DFT results

A Cr-for-Ga substitution in β-Ga2O3 (lowest-energy structure taken separately for each charge) was studied in hybrid DFT (HSE06) (remark: the supercell may bias an open shell's anisotropy; not checked against measurements), where its slope of the formation energy with tensile biaxial strain in the (001) plane (charge +1, Fermi level at the valence band top) equals 47 meV/% and its slope of the formation energy with tensile strain under uniaxial stress along [100] (charge +1, Fermi level at the valence band top) equals 21 meV/%.

Within B2GP-PLYP-D3(BJ)//ωB97X-D3(BJ), the dissociative attachment process e + CHBrI → H + CBrI⁻ in the gas phase (remark: not checked against measurements) is found to have a thermochemical threshold energy at 0 K of 1.71 eV.